DFT results

The reaction SiMe2(nOct)(NMe2) → SiMe2(nOct)* + NMe2* (SiMe2(nOct)(NMe2) = (dimethylamino)dimethyl(octyl)silane) on clean TiN(100) (simulation cell cross-section 1.78 nm²) was studied in r2SCAN+rVV10, where its QTAIM charge of the reacting Ti atom at the transition state equals 1.91 e and its QTAIM charge of the reacting Si atom at the transition state equals 2.84 e.